{"compound": "Al2TeO6", "space_group": "P-31m", "system": "+3% equibiaxial strain in (11-20)", "method": "LDA", "remark": "doubtful", "hole effective mass mh* harmonically averaged over directions [mₑ]": 0.850}
{"compound": "PtIrGeSi", "space_group": "Pm", "method": "BLYP", "E_f [eV atom⁻¹]": -0.42}
{"compound": "In2Sn", "space_group": "Fm-3m", "system": "at the lattice parameters of In2Ge", "method": "LDA", "average band velocity magnitude at EF [10⁵ m/s]": 9.553}
{"compound": "MnCo4In3", "space_group": "R-3m", "method": "PBEsol", "average volume per atom [Å3/atom]": 13.7}
{"compound": "KRbCd2Ir2Cl12", "space_group": "C2", "system": "+1% uniaxial strain along [100]", "method": "r2SCAN", "remark": "doubtful", "hole effective mass mh* harmonically averaged over directions [mₑ]": 3.122}
{"compound": "Mg2Zn3S2O3", "space_group": "P1", "method": "CAM-B3LYP", "computed minimum direct band gap [eV]": 5.849}
{"compound": "PoBiBr", "space_group": "P3m1", "method": "vdW-DF-cx", "E_f [eV atom⁻¹]": -0.65}
{"compound": "Pb4GeS5", "space_group": "I4", "system": "-1.6% equibiaxial strain in (001)", "method": "PBEsol", "average volume per atom [Å3/atom]": 24.0}
{"compound": "TiWMo2Co12", "space_group": "P-6m2", "method": "r2SCAN", "computed energy gap [eV]": 0.00}
{"compound": "RuAl5", "space_group": "P4/mmm", "method": "PBEsol", "remark": "doubtful", "electronic DOS in a window of about ±0.2 eV centered on the Fermi energy [states/eV per atom]": 0.310}
{"compound": "Mg3Hg3Se4Te2", "space_group": "P3m1", "system": "at a pressure of 2 GPa", "method": "HSE06", "computed minimum direct band gap [eV]": 0.425}
{"compound": "Cs2HAuBr6", "space_group": "I4/mmm", "method": "r2SCAN", "average volume per atom [Å3/atom]": 33.6}
{"compound": "SrMg3PbN4", "space_group": "Cm", "system": "uniaxial [001] strain of +1.5%", "method": "PET-OMat-S (machine-learned potential)", "average volume per atom [Å3/atom]": 15.2}
{"compound": "C10H6S2", "space_group": "P-1", "method": "r2SCAN+D3(BJ)", "remark": "doubtful", "hole effective mass mh* harmonically averaged over directions [mₑ]": 2.819}
{"compound": "SrCaNI", "space_group": "R-3m", "method": "PET-OMat-S (machine-learned potential)", "elastic tensor component C44 [GPa]": 22.12, "isotropic Poisson ratio (VRH)": 0.252, "longitudinal wave speed cL in a polycrystal [km s⁻¹]": 4.282, "polycrystalline shear wave velocity [km s⁻¹]": 2.466, "elastic Debye temperature θD [K]": 277.8}
{"compound": "PoAsBr", "space_group": "P3m1", "method": "r2SCAN+D3(BJ)", "me* [mₑ]": 0.19}